DFT results

- Pt2SeTe3 (Cm), (010) slab, slab thickness = 6.0 Å: DFT-PBEsol average nearest-neighbor distance 2.556 Å, z_max − z_min of the slab's atomic positions 3.910 Å, shortest interatomic distance d_min 2.438 Å